Simulation summary

Cu (copper) [No. 225], solute element Sb at the (111)-oriented free surface, (332) vicinal, no reconstruction, step B (close-packed, triangular microfacet), 11.7 Å terraces, 1 Sb/7.6 Å of step; r2SCAN+rVV10 on rescaled PBEsol geometries (remark: this method missed its lab check; sensitive to the k-mesh); E_terrace − E_step (total energies at the most stable site of each kind, positive if the step is preferred) 0.46 eV; change in step energy per unit length on moving Sb from the terrace to the step -61 meV/Å; log₁₀(θ_step/θ_terrace) for the most favorable step and terrace sites in the dilute Boltzmann limit at 25 °C 7.8; log₁₀(θ_step/θ_terrace) for the most favorable step and terrace sites in the dilute Boltzmann limit at 200 °C 4.9; log₁₀(θ_step/θ_terrace) for the most favorable step and terrace sites in the dilute Boltzmann limit at 400 °C 3.5
Mo (molybdenum) [No. 229], solute element Pb at the (110)-oriented free surface, non-reconstructed (5 4 1̄) slab, steps ∥ [11̄1], 11.5 Å terraces, 8.1 Å of step per Pb atom; r2SCAN+rVV10 on rescaled PBEsol geometries (remark: this method missed its lab check); E_terrace − E_step (total energies at the most stable site of each kind, positive if the step is preferred) 0.32 eV; change in step energy per unit length on moving Pb from the terrace to the step -40 meV/Å; log₁₀(θ_step/θ_terrace) for the most favorable step and terrace sites in the dilute Boltzmann limit at 25 °C 5.5; log₁₀(θ_step/θ_terrace) for the most favorable step and terrace sites in the dilute Boltzmann limit at 200 °C 3.5; log₁₀(θ_step/θ_terrace) for the most favorable step and terrace sites in the dilute Boltzmann limit at 400 °C 2.4
RuAl (ruthenium aluminide) [No. 221], Cl adatom on the (110) surface, non-reconstructed (5 4 1̄) slab, steps ∥ [11̄1], 10.9 Å terraces, 10.3 Å of step per Cl atom; RPBE on rescaled PBEsol geometries (remark: the same calculation in r2SCAN+rVV10 missed its lab check); E_terrace − E_step (total energies at the most stable site of each kind, positive if the step is preferred) 0.41 eV; change in step energy per unit length on moving Cl from the terrace to the step -39 meV/Å; log₁₀(θ_step/θ_terrace) for the most favorable step and terrace sites in the dilute Boltzmann limit at 25 °C 6.9; log₁₀(θ_step/θ_terrace) for the most favorable step and terrace sites in the dilute Boltzmann limit at 200 °C 4.4; log₁₀(θ_step/θ_terrace) for the most favorable step and terrace sites in the dilute Boltzmann limit at 400 °C 3.1